AM05 predicts that WMoRuNi in Pmm2 (+1.6% uniaxial strain along [010]) has a volume of 14 Å³/atom.